Relaxed structures from a DFT study of these cases:
- dicobalt hexacarbonyl tert-butylacetylene adsorbed on a full inhibitor layer of aniline (bound by aniline → C6H6N* + ½ H2; 5.4 per nm²) on bare Cu(111)
- the reaction CCTBA → Co2(CO)5(C6H10)* + CO* (CCTBA = dicobalt hexacarbonyl tert-butylacetylene) at a full inhibitor layer of aniline (bound by aniline → C6H6N* + ½ H2; 5.4 per nm²) on bare Cu(111)
- dicobalt hexacarbonyl tert-butylacetylene adsorbed on a full inhibitor layer of aniline (bound by aniline → C6H6N* + ½ H2; 5.4 per nm²), less one molecule per cell, on bare Cu(111)
- the reaction CCTBA → Co2(CO)5(C6H10)* + CO* (CCTBA = dicobalt hexacarbonyl tert-butylacetylene) at a full inhibitor layer of aniline (bound by aniline → C6H6N* + ½ H2; 5.4 per nm²), less one molecule per cell, on bare Cu(111)

They can include metastable forms and reference structures, such as a clean host or a free molecule. Learned potentials proposed many of the starting structures, and made any amorphous part.

A slab (C60Co2Cu108H58N8O6), relaxed in r2SCAN+rVV10 with the first 54 atoms held:
242
Lattice="13.0813 0 0 -6.5407 11.3288 0 0 0 32.5" pbc="T T F"
Cu 2.907 0 6
Cu 7.267 0 6
Cu 11.628 0 6
Cu 0.727 1.259 6
Cu 5.087 1.259 6
Cu 9.448 1.259 6
Cu -1.454 2.518 6
Cu 2.907 2.518 6
Cu 7.267 2.518 6
Cu 0.727 3.776 6
Cu 5.087 3.776 6
Cu 9.448 3.776 6
Cu -1.454 5.035 6
Cu 2.907 5.035 6
Cu 7.267 5.035 6
Cu -3.634 6.294 6
Cu 0.727 6.294 6
Cu 5.087 6.294 6
Cu -1.454 7.553 6
Cu 2.907 7.553 6
Cu 7.267 7.553 6
Cu -3.634 8.811 6
Cu 0.727 8.811 6
Cu 5.087 8.811 6
Cu -5.814 10.07 6
Cu -1.453 10.07 6
Cu 2.907 10.07 6
Cu 1.454 0 8.056
Cu 5.814 0 8.056
Cu 10.174 0 8.056
Cu -0.727 1.259 8.056
Cu 3.634 1.259 8.056
Cu 7.994 1.259 8.056
Cu 1.454 2.518 8.056
Cu 5.814 2.518 8.056
Cu 10.174 2.518 8.056
Cu -0.727 3.776 8.056
Cu 3.634 3.776 8.056
Cu 7.994 3.776 8.056
Cu -2.907 5.035 8.056
Cu 1.454 5.035 8.056
Cu 5.814 5.035 8.056
Cu -0.727 6.294 8.056
Cu 3.634 6.294 8.056
Cu 7.994 6.294 8.056
Cu -2.907 7.553 8.056
Cu 1.454 7.553 8.056
Cu 5.814 7.553 8.056
Cu -5.087 8.811 8.056
Cu -0.727 8.811 8.056
Cu 3.634 8.811 8.056
Cu -2.907 10.07 8.056
Cu 1.454 10.07 8.056
Cu 5.814 10.07 8.056
Cu 8.682 0.004 10.063
Cu 6.527 1.213 10.088
Cu 2.171 1.283 10.141
Cu 10.898 1.256 10.1
Cu 4.346 2.503 10.085
Cu 8.715 2.522 10.085
Cu 10.894 3.745 10.091
Cu 2.182 3.78 10.111
Cu 6.49 3.752 10.095
Cu 0.016 5.044 10.079
Cu 4.326 5.008 10.135
Cu 8.744 4.996 10.132
Cu -2.226 6.276 10.095
Cu 2.192 6.319 10.123
Cu 6.561 6.274 10.09
Cu 0.024 7.545 10.13
Cu 4.37 7.541 10.079
Cu -2.193 8.791 10.068
Cu 2.173 8.8 10.078
Cu -0.04 10.045 10.125
Cu 4.388 10.04 10.064
Cu -4.353 10.056 10.114
Cu -6.518 11.32 10.098
Cu -2.23 11.308 10.124
Cu -0.023 2.475 10.161
Cu 8.72 7.542 10.155
Cu 6.541 8.746 10.168
Cu -1.433 5.036 12.024
Cu -1.443 7.499 12.037
Cu 2.919 10.159 11.976
Cu 11.633 0.007 12.065
Cu 5.083 1.219 12.063
Cu 9.417 1.225 12.084
Cu 7.255 2.449 12.064
Cu 0.715 3.761 12.074
Cu 7.257 4.926 12.059
Cu 5.123 6.25 12.056
Cu 3.027 7.664 12.131
Cu -1.556 10.033 12.143
Cu 7.263 10.014 12.077
Cu 2.825 0.079 12.201
Cu -1.453 2.531 12.243
Cu 2.958 2.609 12.169
Cu 5.116 3.742 12.241
Cu 9.43 3.662 12.236
Cu 2.845 5.166 12.185
Cu 9.436 6.208 12.246
Cu 0.703 6.302 12.241
Cu -3.618 8.785 12.169
Cu 0.789 8.801 12.172
Cu 5.155 8.819 12.231
Cu 0.675 11.313 12.218
Cu 0.692 1.24 12.286
Cu 7.279 7.432 12.303
N 0.534 10.07 13.745
N 3.957 3.319 13.82
N 1.884 5.997 13.828
N 3.895 8.601 13.772
N -2.621 9.37 13.826
N 1.827 0.754 13.886
N 10.766 3.303 13.863
N 8.381 6.739 13.9
H -0.372 9.645 13.948
H 7.306 4.22 13.97
H -1.531 6.863 13.981
H 3.413 9.48 13.972
H 3.498 4.192 14.076
H -2.346 4.308 14.051
H 2.327 6.887 14.053
H 7.146 9.662 14.098
H 5.183 0.905 14.244
H 2.284 1.615 14.181
H -3.056 10.229 14.158
H 0.71 3.593 14.262
H 5.111 6.239 14.345
H -4.295 7.603 14.251
H 11.631 0.79 14.382
H 8.314 0.988 14.534
C 7.61 4.634 14.938
C -1.686 7.371 14.94
C 4.328 2.73 15.04
C 8.154 5.921 15.02
C 4.301 8.125 15.029
C -2.244 8.655 14.977
C -5.617 10.113 15.045
C 1.078 10.34 15.016
C 1.531 0.044 15.058
C 4.943 1.479 15.143
C 10.904 2.686 15.115
C 1.549 5.421 15.06
C 0.963 4.158 15.164
C 4.899 6.876 15.208
C 8.207 0.24 15.318
C 11.392 1.382 15.267
H 0.443 8.453 15.815
H 7.001 2.854 15.949
H -0.93 5.698 16.034
C 0.89 9.411 16.047
H 3.634 9.901 16.031
C 7.422 3.845 16.062
C -1.349 6.692 16.1
C 4.05 3.423 16.228
H 3.571 4.39 16.17
H 10.231 4.422 16.183
C 1.838 6.113 16.249
H 2.295 7.092 16.195
H 6.798 8.422 16.158
C 4.069 8.918 16.161
C -2.441 9.229 16.241
C 7.251 9.402 16.213
C 1.882 0.576 16.31
C 10.626 3.419 16.28
C 8.493 6.382 16.303
H -2.883 10.213 16.305
C 5.269 0.955 16.388
H 2.358 1.546 16.358
C 0.696 3.604 16.405
H -4.16 7.369 16.41
H -0.792 11.318 16.448
C 11.632 0.859 16.528
H 0.254 2.622 16.458
C 5.216 6.43 16.482
C 8.541 0.55 16.627
H 5.673 5.461 16.601
H 5.496 11.189 16.616
H 8.942 1.528 16.848
C 7.75 4.325 17.325
C -1.545 7.28 17.345
C 1.245 9.719 17.348
C 8.286 5.603 17.433
C 4.379 8.463 17.431
C -2.091 8.556 17.401
C -5.477 9.94 17.447
C 4.381 2.902 17.465
C 10.867 2.891 17.538
C 1.563 5.555 17.487
C -4.903 11.205 17.483
C 4.994 1.659 17.555
C 0.992 4.292 17.577
C 4.949 7.207 17.604
C 1.795 10.961 17.649
C 11.385 1.608 17.675
H 1.093 8.974 18.123
H 7.589 3.707 18.201
H -1.287 6.735 18.245
H 4.183 9.106 18.283
H 1.916 0.332 18.427
H 4.156 3.476 18.357
H 10.651 3.497 18.412
H 8.558 6.009 18.402
H 1.81 6.117 18.383
H -2.266 9.04 18.355
H 7.428 9.376 18.356
H 5.259 1.245 18.519
H 0.779 3.839 18.538
H 5.204 6.838 18.591
H 11.591 1.191 18.654
H 2.075 11.214 18.664
H -0.466 10.725 19.18
H -0.088 7.825 19.907
C -0.551 10.763 20.256
H 2.073 9.141 20.377
O 2.889 1.747 20.512
O -3.745 8.674 20.595
O 5.775 3.301 20.656
C 3.514 0.868 20.89
O 9.428 0.969 20.893
C -3.056 9.518 20.944
C 6.107 2.273 21.027
C -0.187 7.648 20.98
C 8.328 0.827 21.172
H 0.322 6.713 21.224
H -1.245 7.528 21.215
C 1.929 8.899 21.432
C -0.235 10.075 21.361
Co -2.047 10.835 21.499
Co 6.642 0.673 21.611
H 2.413 7.941 21.632
C 0.435 8.801 21.783
H 2.423 9.662 22.035
C -2.376 10.727 23.248
C 0.274 8.54 23.278
C 6.795 0.803 23.382
H -0.777 8.415 23.541
H 0.805 7.628 23.559
H 0.68 9.364 23.867
O -2.587 10.662 24.369
O 6.899 0.886 24.517

A slab (C60Co2Cu108H58N8O6), relaxed in r2SCAN+rVV10 with the first 54 atoms held:
242
Lattice="13.0813 0 0 -6.5407 11.3288 0 0 0 32.5" pbc="T T F"
Cu 2.907 0 6
Cu 7.267 0 6
Cu 11.628 0 6
Cu 0.727 1.259 6
Cu 5.087 1.259 6
Cu 9.448 1.259 6
Cu -1.454 2.518 6
Cu 2.907 2.518 6
Cu 7.267 2.518 6
Cu 0.727 3.776 6
Cu 5.087 3.776 6
Cu 9.448 3.776 6
Cu -1.454 5.035 6
Cu 2.907 5.035 6
Cu 7.267 5.035 6
Cu -3.634 6.294 6
Cu 0.727 6.294 6
Cu 5.087 6.294 6
Cu -1.454 7.553 6
Cu 2.907 7.553 6
Cu 7.267 7.553 6
Cu -3.634 8.811 6
Cu 0.727 8.811 6
Cu 5.087 8.811 6
Cu -5.814 10.07 6
Cu -1.453 10.07 6
Cu 2.907 10.07 6
Cu 1.454 0 8.056
Cu 5.814 0 8.056
Cu 10.174 0 8.056
Cu -0.727 1.259 8.056
Cu 3.634 1.259 8.056
Cu 7.994 1.259 8.056
Cu 1.454 2.518 8.056
Cu 5.814 2.518 8.056
Cu 10.174 2.518 8.056
Cu -0.727 3.776 8.056
Cu 3.634 3.776 8.056
Cu 7.994 3.776 8.056
Cu -2.907 5.035 8.056
Cu 1.454 5.035 8.056
Cu 5.814 5.035 8.056
Cu -0.727 6.294 8.056
Cu 3.634 6.294 8.056
Cu 7.994 6.294 8.056
Cu -2.907 7.553 8.056
Cu 1.454 7.553 8.056
Cu 5.814 7.553 8.056
Cu -5.087 8.811 8.056
Cu -0.727 8.811 8.056
Cu 3.634 8.811 8.056
Cu -2.907 10.07 8.056
Cu 1.454 10.07 8.056
Cu 5.814 10.07 8.056
Cu 8.682 0.004 10.064
Cu 6.528 1.212 10.09
Cu 2.172 1.283 10.139
Cu 10.898 1.258 10.099
Cu 4.347 2.503 10.087
Cu 8.715 2.523 10.086
Cu 10.894 3.747 10.091
Cu 2.183 3.781 10.11
Cu 6.489 3.75 10.096
Cu 0.016 5.046 10.078
Cu 4.327 5.007 10.136
Cu 8.744 4.997 10.132
Cu -2.226 6.278 10.096
Cu 2.192 6.319 10.122
Cu 6.561 6.274 10.09
Cu 0.025 7.547 10.132
Cu 4.37 7.541 10.079
Cu -2.193 8.792 10.07
Cu 2.172 8.801 10.079
Cu -0.04 10.045 10.13
Cu 4.387 10.04 10.064
Cu -4.352 10.055 10.114
Cu -6.518 11.321 10.097
Cu -2.228 11.307 10.126
Cu -0.022 2.476 10.159
Cu 8.72 7.544 10.155
Cu 6.54 8.746 10.168
Cu -1.431 5.04 12.024
Cu -1.443 7.5 12.04
Cu 2.919 10.16 11.976
Cu 11.633 0.01 12.064
Cu 5.085 1.218 12.064
Cu 9.416 1.226 12.083
Cu 7.253 2.447 12.065
Cu 0.716 3.763 12.072
Cu 7.254 4.926 12.055
Cu 5.124 6.251 12.056
Cu 3.028 7.667 12.131
Cu 7.263 10.015 12.074
Cu 2.825 0.077 12.197
Cu -1.453 2.534 12.239
Cu 2.956 2.61 12.169
Cu 5.111 3.742 12.248
Cu 9.429 3.663 12.239
Cu 2.848 5.167 12.183
Cu 9.437 6.212 12.245
Cu 0.705 6.304 12.239
Cu -3.616 8.788 12.173
Cu 0.79 8.802 12.181
Cu 5.156 8.821 12.233
Cu -1.552 10.031 12.15
Cu 0.675 11.309 12.231
Cu 0.691 1.243 12.28
Cu 7.279 7.434 12.3
N 3.941 3.317 13.828
N 1.892 6.002 13.822
N 3.895 8.61 13.773
N -2.618 9.373 13.834
N 0.542 10.062 13.764
N 1.83 0.752 13.878
N 10.763 3.327 13.852
H 7.292 4.226 13.943
N 8.377 6.742 13.895
H -2.332 4.332 14.041
H -1.48 6.889 14.003
H 2.335 6.892 14.047
H 3.409 9.488 13.972
H -0.365 9.64 13.967
H 3.486 4.191 14.089
H 7.182 9.643 14.091
H 5.121 0.883 14.217
H 2.282 1.616 14.171
H -3.058 10.232 14.161
H 0.716 3.601 14.257
H 5.111 6.25 14.344
H -4.294 7.602 14.254
H 11.607 0.806 14.373
H 8.334 0.982 14.516
C 7.597 4.633 14.914
C 4.315 2.717 15.041
C 8.143 5.917 15.008
C -1.675 7.385 14.961
C 4.297 8.134 15.031
C -2.256 8.659 14.991
C -5.613 10.113 15.04
C 1.081 10.349 15.035
C 1.52 0.051 15.05
C 4.915 1.457 15.125
C 10.898 2.709 15.106
C 1.555 5.43 15.054
C 0.965 4.169 15.159
C 4.897 6.885 15.208
C 8.216 0.252 15.316
C 11.377 1.402 15.258
H 6.987 2.842 15.904
H 0.425 8.487 15.877
C 7.407 3.832 16.029
H 3.62 9.905 16.038
H -0.905 5.723 16.061
C -1.347 6.708 16.125
C 0.878 9.447 16.088
C 4.062 3.402 16.24
H 3.582 4.37 16.202
H 10.238 4.451 16.171
C 1.84 6.126 16.241
H 2.295 7.106 16.186
H 6.799 8.426 16.159
C 4.06 8.924 16.165
C 7.237 9.413 16.211
C 1.837 0.602 16.303
H 2.301 1.578 16.349
C 10.629 3.446 16.269
C 8.478 6.366 16.296
C -2.495 9.221 16.254
H -2.959 10.196 16.314
C 5.275 0.926 16.356
C 0.685 3.623 16.4
H -4.176 7.352 16.413
H -0.795 11.285 16.401
C 11.616 0.88 16.519
H 0.234 2.646 16.455
C 5.214 6.437 16.481
C 8.539 0.59 16.62
H 5.674 5.469 16.598
H 5.469 11.206 16.607
H 8.943 1.571 16.82
C 7.736 4.299 17.297
C 8.271 5.575 17.418
C -1.583 7.283 17.369
C -2.163 8.544 17.417
C 4.372 8.467 17.434
C 1.219 9.785 17.387
C -5.534 9.975 17.446
C 5.052 1.633 17.532
C 4.432 2.875 17.465
C 10.872 2.92 17.528
C 1.554 5.575 17.48
C -4.981 11.249 17.479
C 0.974 4.316 17.571
C 4.946 7.213 17.604
C 11.382 1.634 17.665
C 1.776 11.03 17.663
H 7.578 3.671 18.166
H 1.052 9.064 18.181
H -1.329 6.745 18.275
H 4.172 9.107 18.287
H 1.782 0.403 18.424
H 4.244 3.454 18.363
H 10.666 3.531 18.401
H 8.544 5.968 18.39
H 1.792 6.142 18.374
H -2.381 9.009 18.372
H 7.341 9.423 18.355
H 5.383 1.222 18.478
H 0.741 3.873 18.532
H 11.598 1.219 18.644
H 5.203 6.844 18.59
H 2.044 11.309 18.676
H -2.754 11.055 19.156
H -0.662 8.832 19.888
C -2.785 10.996 20.233
H 0.254 11.224 20.199
O -3.97 7.431 20.412
O 1.212 2.533 20.712
O 6.409 10.878 20.65
O 5.572 2.926 20.791
C -3.957 8.492 20.838
C -0.596 8.692 20.968
C -5.617 10.585 20.977
C 2.125 1.945 21.067
C 4.787 2.16 21.116
H 0.383 8.268 21.201
H -1.356 7.971 21.275
C -2.083 10.626 21.313
C 0.348 10.986 21.261
H 1.321 10.518 21.423
Co -3.975 10.114 21.492
Co 3.552 1.023 21.609
C -0.766 10.028 21.709
H 6.86 0.586 21.832
C -4.106 9.771 23.238
C -0.673 9.796 23.215
C 3.629 1.207 23.38
H -1.426 9.081 23.549
H 0.31 9.396 23.47
H -0.813 10.727 23.767
O -4.186 9.55 24.355
O 3.685 1.324 24.514

A slab (C60Co2Cu108H58N8O6), relaxed in r2SCAN+rVV10 with the first 54 atoms held:
242
Lattice="13.0813 0 0 -6.5407 11.3288 0 0 0 32.5" pbc="T T F"
Cu 2.907 0 6
Cu 7.267 0 6
Cu 11.628 0 6
Cu 0.727 1.259 6
Cu 5.087 1.259 6
Cu 9.448 1.259 6
Cu -1.454 2.518 6
Cu 2.907 2.518 6
Cu 7.267 2.518 6
Cu 0.727 3.776 6
Cu 5.087 3.776 6
Cu 9.448 3.776 6
Cu -1.454 5.035 6
Cu 2.907 5.035 6
Cu 7.267 5.035 6
Cu -3.634 6.294 6
Cu 0.727 6.294 6
Cu 5.087 6.294 6
Cu -1.454 7.553 6
Cu 2.907 7.553 6
Cu 7.267 7.553 6
Cu -3.634 8.811 6
Cu 0.727 8.811 6
Cu 5.087 8.811 6
Cu -5.814 10.07 6
Cu -1.453 10.07 6
Cu 2.907 10.07 6
Cu 1.454 0 8.056
Cu 5.814 0 8.056
Cu 10.174 0 8.056
Cu -0.727 1.259 8.056
Cu 3.634 1.259 8.056
Cu 7.994 1.259 8.056
Cu 1.454 2.518 8.056
Cu 5.814 2.518 8.056
Cu 10.174 2.518 8.056
Cu -0.727 3.776 8.056
Cu 3.634 3.776 8.056
Cu 7.994 3.776 8.056
Cu -2.907 5.035 8.056
Cu 1.454 5.035 8.056
Cu 5.814 5.035 8.056
Cu -0.727 6.294 8.056
Cu 3.634 6.294 8.056
Cu 7.994 6.294 8.056
Cu -2.907 7.553 8.056
Cu 1.454 7.553 8.056
Cu 5.814 7.553 8.056
Cu -5.087 8.811 8.056
Cu -0.727 8.811 8.056
Cu 3.634 8.811 8.056
Cu -2.907 10.07 8.056
Cu 1.454 10.07 8.056
Cu 5.814 10.07 8.056
Cu 6.537 1.205 10.083
Cu 10.892 1.239 10.109
Cu 2.164 1.288 10.144
Cu 4.346 2.505 10.085
Cu 8.716 2.49 10.078
Cu 6.492 3.748 10.094
Cu 10.898 3.738 10.086
Cu 2.18 3.787 10.11
Cu 0.015 5.049 10.075
Cu 4.326 5.009 10.128
Cu 8.743 4.992 10.121
Cu -2.225 6.278 10.091
Cu 2.193 6.334 10.114
Cu 6.563 6.277 10.086
Cu 4.371 7.548 10.057
Cu 0.027 7.554 10.131
Cu -2.193 8.793 10.067
Cu 2.171 8.826 10.084
Cu 6.548 8.757 10.141
Cu -0.038 10.043 10.119
Cu 4.338 10.048 10.101
Cu -4.349 10.063 10.112
Cu -6.528 11.316 10.097
Cu -2.228 11.313 10.124
Cu 2.166 11.282 10.12
Cu -0.031 2.476 10.165
Cu 8.723 7.544 10.152
Cu -1.443 5.027 12.018
Cu 5.123 6.263 12.038
Cu -1.45 7.497 12.037
Cu 5.078 1.233 12.06
Cu 9.422 1.17 12.076
Cu 7.259 2.446 12.06
Cu 0.699 3.766 12.072
Cu 7.256 4.932 12.054
Cu 3.021 7.709 12.071
Cu 5.186 8.822 12.149
Cu -1.556 10.041 12.14
Cu 7.278 10.021 12.069
Cu 5.095 11.316 12.059
Cu 2.821 0.099 12.205
Cu 2.958 2.634 12.171
Cu 9.416 3.654 12.168
Cu 5.118 3.757 12.237
Cu 2.84 5.186 12.171
Cu 9.44 6.203 12.244
Cu 0.697 6.313 12.221
Cu -3.612 8.795 12.166
Cu 0.794 8.814 12.161
Cu 0.67 11.32 12.177
Cu 0.685 1.251 12.287
Cu 11.6 2.498 12.268
Cu 7.292 7.443 12.286
N 3.845 8.762 13.571
H 3.34 9.642 13.657
N 0.602 10.107 13.704
N 3.956 3.37 13.819
N 1.89 6.044 13.798
N -2.607 9.392 13.82
N 1.809 0.805 13.893
N 10.751 3.21 13.915
N 8.39 6.789 13.883
H -0.312 9.702 13.915
H 10.611 4.217 14.024
H 7.282 4.287 13.965
H -1.498 6.887 14.001
H 2.318 6.944 14.009
H 3.503 4.244 14.081
H 7.042 9.766 14.115
H -3.049 10.249 14.15
H 5.158 0.95 14.191
H 2.276 1.663 14.18
H 5.053 6.42 14.201
H -4.27 7.65 14.227
H 0.753 3.632 14.258
H 8.362 1.063 14.445
H 11.546 0.721 14.632
C 4.233 8.32 14.847
C 7.575 4.711 14.933
C 4.333 2.768 15.031
C 1.573 5.477 15.037
C 8.139 5.989 15.009
C -1.657 7.407 14.952
C -2.225 8.685 14.977
C 1.111 10.432 14.981
C 1.517 0.1 15.066
C 4.936 1.51 15.105
C 4.831 7.071 15.054
C -5.668 10.188 15.056
C 10.881 2.705 15.186
C 1.005 4.206 15.154
C 8.228 0.344 15.254
C 11.355 1.404 15.459
H 0.453 8.574 15.829
H 3.585 10.113 15.836
H 6.929 2.952 15.956
C 4.004 9.124 15.97
C 0.889 9.542 16.041
C 7.361 3.938 16.063
H 10.202 4.535 16.094
H -0.878 5.759 16.066
C -1.309 6.749 16.123
H 2.29 7.174 16.149
C 4.08 3.443 16.236
H 3.612 4.418 16.204
C 1.858 6.184 16.216
H 6.756 8.493 16.165
C -2.433 9.267 16.235
C 7.229 9.462 16.219
C 1.914 0.61 16.315
C 5.272 0.958 16.333
C 10.614 3.551 16.284
C 8.472 6.459 16.29
C 5.129 6.624 16.332
H -2.884 10.248 16.285
H 2.416 1.567 16.36
C 0.759 3.659 16.401
H -4.157 7.437 16.39
H -0.802 11.316 16.368
H 0.337 2.669 16.458
H 5.587 5.655 16.461
C 8.503 0.708 16.565
C 11.66 1.026 16.748
H 8.885 1.699 16.773
H 12.093 0.048 16.919
C 4.276 8.662 17.247
C 7.68 4.428 17.325
C 1.173 9.906 17.344
C 8.239 5.696 17.425
C -1.507 7.35 17.362
C 4.83 7.405 17.444
C -2.074 8.617 17.405
C -5.429 9.965 17.447
C 5.02 1.637 17.519
C 4.424 2.891 17.459
C 1.603 5.634 17.462
C -4.832 11.221 17.484
C 10.95 3.192 17.564
C 1.055 4.361 17.564
C 1.695 11.168 17.612
C 11.488 1.917 17.833
H 4.038 9.302 18.086
H 7.497 3.823 18.204
H 0.967 9.21 18.15
H -1.223 6.831 18.27
H 7.535 9.37 18.346
H 2.062 0.311 18.421
H 4.226 3.451 18.367
H -2.242 3.917 18.359
H 8.512 6.101 18.394
H 1.84 6.208 18.35
H 5.039 7.036 18.442
H -2.242 9.113 18.355
H 5.297 1.193 18.467
H 0.857 3.917 18.534
H 8.399 0.161 18.635
H -0.928 1.797 18.699
H 5.627 10.327 19.254
Cu 10.466 1.127 19.588
C 5.02 10.814 20.006
O 2.569 7.99 20.097
H 0.935 1.18 20.304
O 6.361 2.822 20.4
C 2.892 9.019 20.482
C 7.346 2.321 20.712
C 9.998 2.813 20.746
O 10.567 3.826 20.664
H -0.058 2.546 20.856
O 0.553 10.606 21.023
C 1.554 11.205 21.112
C 11.706 0.107 21.156
C 0.529 1.685 21.183
Co 3.483 10.522 21.18
Co 8.813 1.591 21.303
H -5.56 10.341 21.65
H 1.363 2.059 21.782
C -0.326 0.725 22.023
C -6.001 10.869 22.497
H 11.59 2.319 22.932
C 3.394 10.175 22.896
C 8.769 1.896 23.043
H 6.488 10.161 23.078
H -5.195 11.248 23.129
C 12.19 1.461 23.236
H 11.568 0.805 23.845
H -0.07 1.825 23.856
O 3.378 9.915 24.012
O 8.685 2.128 24.161

A slab (C48Cu108H48N8), relaxed in r2SCAN+rVV10 with the first 54 atoms held:
212
Lattice="13.0813 0 0 -6.5407 11.3288 0 0 0 27.5" pbc="T T F"
Cu 2.907 0 6
Cu 7.267 0 6
Cu 11.628 0 6
Cu 0.727 1.259 6
Cu 5.087 1.259 6
Cu 9.448 1.259 6
Cu -1.454 2.518 6
Cu 2.907 2.518 6
Cu 7.267 2.518 6
Cu 0.727 3.776 6
Cu 5.087 3.776 6
Cu 9.448 3.776 6
Cu -1.454 5.035 6
Cu 2.907 5.035 6
Cu 7.267 5.035 6
Cu -3.634 6.294 6
Cu 0.727 6.294 6
Cu 5.087 6.294 6
Cu -1.454 7.553 6
Cu 2.907 7.553 6
Cu 7.267 7.553 6
Cu -3.634 8.811 6
Cu 0.727 8.811 6
Cu 5.087 8.811 6
Cu -5.814 10.07 6
Cu -1.453 10.07 6
Cu 2.907 10.07 6
Cu 1.454 0 8.055
Cu 5.814 0 8.055
Cu 10.174 0 8.055
Cu -0.727 1.259 8.055
Cu 3.634 1.259 8.055
Cu 7.994 1.259 8.055
Cu 1.454 2.518 8.055
Cu 5.814 2.518 8.055
Cu 10.174 2.518 8.055
Cu -0.727 3.776 8.055
Cu 3.634 3.776 8.055
Cu 7.994 3.776 8.055
Cu -2.907 5.035 8.055
Cu 1.454 5.035 8.055
Cu 5.814 5.035 8.055
Cu -0.727 6.294 8.055
Cu 3.634 6.294 8.055
Cu 7.994 6.294 8.055
Cu -2.907 7.553 8.055
Cu 1.454 7.553 8.055
Cu 5.814 7.553 8.055
Cu -5.087 8.811 8.055
Cu -0.727 8.811 8.055
Cu 3.634 8.811 8.055
Cu -2.907 10.07 8.055
Cu 1.454 10.07 8.055
Cu 5.814 10.07 8.055
Cu 8.682 0.005 10.057
Cu 6.533 1.217 10.085
Cu 2.175 1.283 10.139
Cu 10.904 1.268 10.092
Cu -0.017 2.478 10.138
Cu 4.344 2.504 10.083
Cu 8.73 2.534 10.088
Cu 6.489 3.75 10.09
Cu -2.169 3.774 10.123
Cu 2.171 3.787 10.106
Cu -0.031 5.044 10.122
Cu 4.322 5.006 10.134
Cu 8.749 4.999 10.124
Cu -2.215 6.239 10.141
Cu 2.18 6.317 10.118
Cu 6.559 6.272 10.084
Cu 0.014 7.532 10.123
Cu 4.365 7.539 10.076
Cu 8.727 7.536 10.149
Cu -2.193 8.781 10.066
Cu 2.173 8.802 10.071
Cu -0.041 10.045 10.121
Cu 4.39 10.041 10.06
Cu -4.353 10.053 10.108
Cu -6.515 11.322 10.093
Cu -2.228 11.303 10.121
Cu 6.537 8.741 10.168
Cu 0.722 3.746 12.046
Cu 7.263 4.926 12.048
Cu 5.12 6.248 12.048
Cu -1.45 7.486 12.015
Cu 2.919 10.161 11.967
Cu 11.634 0.009 12.054
Cu 5.09 1.222 12.05
Cu 9.424 1.229 12.071
Cu 7.27 2.449 12.063
Cu 3.033 7.659 12.125
Cu 0.787 8.788 12.147
Cu -1.556 10.035 12.145
Cu 7.258 10.017 12.067
Cu 2.827 0.075 12.188
Cu -1.438 2.529 12.186
Cu 2.969 2.619 12.168
Cu 5.124 3.743 12.236
Cu 9.457 3.681 12.226
Cu 2.832 5.172 12.173
Cu 9.401 6.228 12.216
Cu 0.682 6.276 12.193
Cu -3.621 8.789 12.159
Cu 5.145 8.825 12.241
Cu 0.675 11.303 12.217
Cu 0.706 1.241 12.286
Cu 7.258 7.445 12.294
N 3.976 3.327 13.84
N 10.946 3.465 13.777
N 3.849 8.613 13.783
N -2.643 9.374 13.833
N 0.548 10.046 13.754
N 1.842 0.732 13.909
H -2.078 4.479 13.858
N 1.808 6.037 13.854
N 8.37 6.756 13.9
H -1.521 6.882 13.918
H -0.335 9.574 13.947
H 7.283 4.246 13.977
H 3.371 9.5 13.959
H 3.554 4.217 14.099
H 2.18 6.965 14.057
H 7.03 9.711 14.111
H 5.147 0.888 14.212
H 2.346 1.567 14.199
H 0.906 3.54 14.237
H -4.309 7.625 14.244
H -3.074 10.232 14.172
H 11.786 1.01 14.393
H 5.052 6.267 14.393
H 8.302 0.99 14.49
C 7.56 4.675 14.946
C -1.679 7.372 14.888
C 4.349 2.722 15.045
C 10.955 2.89 15.034
C 8.113 5.961 15.021
C 4.232 8.156 15.048
C -2.26 8.645 14.959
C 1.061 10.357 15.023
C 1.536 0.02 15.073
C 4.934 1.453 15.123
C 1.123 4.104 15.146
C 1.577 5.426 15.06
C -5.693 10.13 15.057
C 4.827 6.908 15.249
C 8.18 0.27 15.297
C 11.445 1.587 15.252
H -0.807 5.735 15.91
H 0.409 8.507 15.884
H 6.924 2.911 15.965
H 9.997 4.548 16.048
C -1.289 6.702 16.033
H 3.568 9.949 16.03
C 7.345 3.902 16.076
C 0.854 9.471 16.09
C 10.514 3.606 16.184
H 3.682 4.389 16.218
H 2.182 7.141 16.231
H 6.648 8.466 16.158
C 3.996 8.964 16.173
C -2.46 9.178 16.244
C 7.146 9.421 16.221
C 1.96 0.491 16.33
C 4.115 3.399 16.253
C 1.83 6.118 16.276
C 8.432 6.432 16.308
H -2.925 10.149 16.332
C 5.26 0.899 16.352
H 2.557 1.39 16.379
H 0.778 2.413 16.401
C 0.994 3.473 16.377
H -4.214 7.416 16.411
H -0.833 11.247 16.388
C 11.578 1.056 16.527
C 5.141 6.481 16.53
H 12.009 0.068 16.639
C 8.462 0.633 16.603
H 5.609 5.519 16.661
H 8.82 1.632 16.792
Cu -0.783 4.046 17.209
C 7.65 4.394 17.341
C -1.477 7.248 17.297
C 8.197 5.669 17.442
C -2.079 8.498 17.387
C 4.294 8.522 17.45
C 1.161 9.833 17.39
C 5.023 1.581 17.54
C 4.449 2.845 17.476
C 10.593 3.034 17.48
C 1.649 5.524 17.499
C -5.547 9.923 17.461
C -4.873 11.136 17.502
C 1.218 4.18 17.593
C 4.866 7.269 17.642
C 11.184 1.768 17.656
C 1.69 11.09 17.66
H 7.456 3.79 18.22
H -1.152 6.716 18.185
H 0.974 9.127 18.193
H 10.097 3.539 18.305
H 4.088 9.174 18.292
H 2.014 0.217 18.446
H 4.266 3.418 18.38
H 1.866 6.088 18.399
H 8.45 6.086 18.412
H -2.252 8.96 18.353
H 7.323 9.362 18.364
H 5.294 1.132 18.488
H 1.303 3.636 18.529
H 11.268 1.332 18.643
H 5.119 6.916 18.635
H 8.445 0.067 18.678
